First-principles data

According to HSE06 + spin-orbit coupling, the In₀.₆₈₇₅Al₀.₃₁₂₅As₀.₁₈₇₅P₀.₈₁₂₅/In₀.₁₂₅Al₀.₈₇₅As₀.₈₁₂₅P₀.₁₈₇₅ heterojunction on a (001) GaAs substrate has a conduction band step from the first layer to the second layer of -0.045 eV, a valence band step from the second layer to the first layer of 0.066 eV, a theoretical band gap of the first layer of 1.905 eV and a theoretical band gap of the second layer of 1.926 eV. At the HSE06 + spin-orbit coupling level, In0.125Al0.875As0.0625P0.9375/GaAs on GaAs(001) shows a conduction band step from the first layer to the second layer of 0.209 eV, a valence band step from the second layer to the first layer of -0.852 eV, a theoretical band gap of the first layer of 1.947 eV and a theoretical band gap of the second layer of 1.304 eV. At the HSE06 + spin-orbit coupling level, InAs/Al0.125Ga0.875As0.0625Sb0.9375 on InAs(001) shows a conduction band step from the first layer to the second layer of 0.890 eV, a valence band step from the second layer to the first layer of -0.494 eV, a theoretical band gap of the first layer of 0.300 eV and a theoretical band gap of the second layer of 0.695 eV. At the a dielectric-dependent hybrid + spin-orbit coupling level, the Ba₀.₅Ca₀.₅Zr₀.₇₅Ti₀.₂₅O₃/lead metastannate heterojunction on a (001) Ba₀.₅Ca₀.₅Zr₀.₇₅Ti₀.₂₅O₃ substrate (remark: this method failed a lab check: barrier for electrons) shows a conduction band step from the first layer to the second layer of -0.618 eV. According to HSE06 + spin-orbit coupling, the AlP0.25As0.75/aluminum arsenide heterojunction on a (001) AlP0.25As0.75 substrate has a conduction band step from the first layer to the second layer of 0.054 eV, a valence band step from the second layer to the first layer of -0.137 eV, a theoretical band gap of the first layer of 1.999 eV and a theoretical band gap of the second layer of 1.916 eV. At the HSE06 + spin-orbit coupling level, the Ga₀.₉₃₇₅Al₀.₀₆₂₅N/In₀.₁₂₅Al₀.₃₇₅Ga₀.₅N heterojunction on a (0001) GaN substrate shows a conduction band step from the first layer to the second layer of -0.035 eV and a theoretical band gap of the first layer of 3.346 eV. At the HSE06 + spin-orbit coupling level, the Ga₀.₃₁₂₅In₀.₆₈₇₅As/In₀.₂₅Ga₀.₇₅As₀.₈₇₅Sb₀.₁₂₅ heterojunction on a (001) InP substrate shows a conduction band step from the first layer to the second layer of 0.199 eV, a valence band step from the second layer to the first layer of -0.118 eV, a theoretical band gap of the first layer of 0.477 eV and a theoretical band gap of the second layer of 0.558 eV. According to HSE06 + spin-orbit coupling, the Ga₀.₈₁₂₅Al₀.₁₈₇₅N/Ga₀.₁₈₇₅Al₀.₈₁₂₅N heterojunction on a (0001) GaN substrate has a conduction band step from the first layer to the second layer of 0.802 eV, a theoretical band gap of the first layer of 3.572 eV and a theoretical band gap of the second layer of 4.669 eV.